DFT results

At the HSE06 level, the (110) facet of monoclinic barium bismuth oxyborate (C2/m) (9.5 Å film) shows an ionization energy of 6.07 eV.

According to r2SCAN, the (110) facet of cubic KBaSb (F-43m) (17.3 Å film) has an ionization energy of 3.11 eV.

At the HISS level, the (10-10) facet of rhombohedral ordered K2.5Li0.5Sb (R-3m) (5.1 Å film) shows an ionization energy of 2.08 eV.

At the HISS level, the (100) facet of tetragonal NaAg2AsO4 (I-42m) (12.3 Å film) shows an ionization energy of 7.31 eV.